Simulation summary

NH3* + F* → NH2* + HF* on Cu(111) was studied in rev-vdW-DF2, where its N–H distance in the transition state, breaking bond equals 1.54 Å, its H-F bond length in the transition state (forming bond) equals 1.04 Å, its imaginary frequency of the transition state (magnitude, rigid slab) equals 145 1/cm, its net charge on the adsorbate at the saddle point (Bader partitioning) equals -0.55 e and its ΔZPE‡ (forward) equals -0.10 eV.
the loss of one H atom from adsorbed N2H4 to the Mo(110) surface, leaving NH2NH* and H*, at an oxygen precoverage of 8.0 atoms per nm² (in-plane cell area 1.12 nm²) was studied in rev-vdW-DF2 (remark: the barrier may be too high, as the path starts above the reactants' lowest state), where its N–H distance in the transition state, breaking bond equals 1.33 Å, its imaginary frequency of the transition state (magnitude, rigid slab) equals 1237 1/cm, its net charge on the adsorbate at the saddle point (Bader partitioning) equals -0.11 e and its ΔZPE‡ (forward) equals -0.16 eV.